First-principles data

Calculations on BaSrIrMg in No. 160 (+2.4% (0001) biaxial strain) with DFT (r2SCAN) yield an a of 4.658 Å, a cell parameter along the c axis of 24.62 Å, a density of 4.753 g cm⁻³, a mean distance to the closest neighbouring atom of 3.019 Å, a minimum distance from Ba to its nearest neighbors of 3.402 Å and a maximum first-shell Ba–neighbour separation r_max of 3.423 Å. With BEEF-vdW, we obtain for VCrFe4 in F-43m (remark: doubtful) an atomic volume of 12.1 Å3/atom. Calculations on SrCF in No. 12 (under biaxial strain of -4.5% in the (001) plane, other dimensions fixed) with HSEsol yield a theoretical E_g^dir of 4.991 eV. With DFT (r2SCAN), we obtain for TaTiCo2 in P4/mmm (-1.5% uniaxial strain along [001]) an atomic volume of 13.4 Å3/atom. Calculations on Sn in No. 12 with DFT (r2SCAN) yield a Sn-site bond length averaged over the 4 nearest neighbours of 2.847 Å. With optB86b-vdW, we obtain for Pb4Ge3Sn in No. 35 (+1% (100) biaxial strain) a theoretical bandgap of 0.00 eV. With hybrid DFT (HSE06), we obtain for MnAl2GeO6 in No. 146 a density of 4.949 g cm⁻³, a mean distance to the closest neighbouring atom of 1.884 Å, an a of 4.924 Å, a cell parameter along the c axis of 13.30 Å and a Ge-site bond length averaged over the 6 nearest neighbours of 1.904 Å. Calculations on NiCu2Sn4 in No. 166 (-1.5% (0001) biaxial strain) with MACE-MPA-0 (machine-learned potential) yield a strain energy per atom of 3.117 meV per atom and an average in-plane stress (tensile positive) of -1.652 GPa. With HSE06+D3(BJ), we obtain for C51H33Cl3O4S4 in P1 (at 2 GPa) (remark: doubtful: the cell isn't fully relaxed) a theoretical bandgap of 3.36 eV. With DFT (r2SCAN), we obtain for MoCr4Mg in No. 216 an atomic volume of 13.1 Å3/atom. With hybrid DFT (HSE06), we obtain for MgCu2SiSSe3 in No. 8 (+1.6% (001) biaxial strain) a CBM effective mass of 0.19 m_0. With DFT (r2SCAN), we obtain for Nb3BC3 in No. 44 a D(E) averaged from about 0.2 eV below to about 0.2 eV above E_F of 0.356 states/eV per atom. With DFT (PBEsol), we obtain for CrRhPtPd in No. 99 a D(E) averaged from about 0.4 eV below to about 0.4 eV above E_F of 0.993 states/eV per atom and a maximum atom-resolved spin moment of 1.525 Bohr magnetons. With hybrid DFT (HSE06), we obtain for K2NiF4-type Ca2GeO4 (+0.75% (100) biaxial strain) a theoretical bandgap of 4.99 eV. With DFT (PBEsol), we obtain for NaBaTeF in No. 129 a CBM effective mass of 0.32 m_0. With DFT (PBEsol), we obtain for Ag3TaSeTe3 in R3m a second-order elastic constant C33 of 166.6 GPa, a second-order elastic constant C44 of 14.80 GPa, a Hill-averaged Poisson ratio of 0.334, an isotropic aggregate V_P of 3.272 km/s, an isotropic aggregate V_S of 1.635 km/s and a θ_D from elastic constants of 185.6 K.